DFT results

Q: What does PET-OMAD-S (machine-learned potential) give for W2IrRh in P4/mmm, No. 123 (remark: without LO-TO splitting)?
A: The highest Γ-point phonon frequency is 192 cm⁻¹.

Q: What does MS1 give for Fr2NbOF5 in I4mm, No. 107 (remark: doubtful: it includes the strain energy of another functional's geometry)?
A: The ΔE_f is -3.01 eV/atom.

Q: What does HSEsol give for wurtsalt ZnZrN2 in P3m1, No. 156 (+3% biaxial strain parallel to (0001), zero out-of-plane strain)?
A: The calculated min. direct gap is 3.451 eV.

Q: What does HSE06 give for Al5Sn in Cmmm, No. 65?
A: The ΔE_f is 0.13 eV/atom.

Q: What does PET-OMat-S (machine-learned potential) give for La2Ni3Ge in R-3m?
A: The minimum optical phonon frequency ω_min at the Γ point (imaginary modes negative) is 69.26 cm⁻¹.

Q: What does r2SCAN give for La2Ag2ZnHgGa4 in C222?
A: The atomic volume is 21.0 Å^3/atom.

Q: What does HSE06 give for ordered Rb0.6Li0.4I in Immm, No. 71?
A: The ΔE_f is -1.56 eV/atom.

Task: estimate the SG4 result for TiW in I4/mmm, No. 139.
Answer: atomic volume 15.8 Å^3/atom